| compound | symmetry | measured | theory | ε_elec from r2SCAN |
|---|---|---|---|---|
| ordered Hg0.6Cd0.4BeTe2 | I-42d, tetragonal | - | r2SCAN meta-GGA | 8.60 |
| In3GaN4 | Pmn21 | - | r2SCAN meta-GGA | 7.90 |
| CdSiSb2 | I-42d | - | r2SCAN meta-GGA | 14.73 |
| UTe15O48 | R-3, rhombohedral | - | r2SCAN meta-GGA | 4.51 |
| anatase-type zirconium dioxide | - | ZrO2 (phase not stated): electronic permittivity 4.8 (from refractive index squared) | r2SCAN meta-GGA | 4.12 |
| GaTeCl | Pnma | - | r2SCAN meta-GGA | 5.28 |
| Sr4Bi2Se | I-42d, tetragonal | - | r2SCAN meta-GGA | 8.28 |
| LuAcSe3 | Pnma, orthorhombic | - | r2SCAN meta-GGA | 6.74 |
| Ba9Hg2Se9 | I4/mmm, tetragonal | - | r2SCAN meta-GGA | 5.65 |
| C53O | F-43m | - | r2SCAN meta-GGA | 8.03 |
| yttrium carbodiimide | C2/m, monoclinic | - | r2SCAN meta-GGA | 4.21 |
| KLiBa2Ge4Te | P-42m, tetragonal | - | r2SCAN meta-GGA | 7.62 |
| Cu2BeSiS4 | I-42m | - | r2SCAN meta-GGA | 6.58 |
| Li2HgSiO4 | Pc, monoclinic | - | r2SCAN meta-GGA | 3.49 |
| Cd6Te5S | Cm, monoclinic | - | r2SCAN meta-GGA | 7.26 |
| BeSiAs2 | Pca21, orthorhombic | - | r2SCAN meta-GGA | 9.65 |